{"formula": "(100) Cd₃Se₄Sn surface", "sg": "I4̄2m", "case": "6.2 Å film", "xc": "HISS", "remark": "doubtful: it includes the strain energy of another functional's geometry", "specific surface energy [J/m^2]": 0.51}
{"formula": "PoGa2Se4", "sg": "I4/m", "case": "(100) surface, 3.8 Å film", "xc": "DFT (LDA)", "remark": "doubtful: it includes the strain energy of another functional's geometry", "specific surface energy [J/m^2]": 0.48}
{"formula": "WPt3", "sg": "Pmmn", "case": "(100) surface, 9.1 Å film", "xc": "DFT-r2SCAN", "specific surface energy [J/m^2]": 2.08}
{"formula": "(112̄0) InPY₂ surface", "sg": "R3̄m", "case": "7.7 Å film", "xc": "SevenNet-0 (machine-learned potential)", "specific surface energy [J/m^2]": 0.95}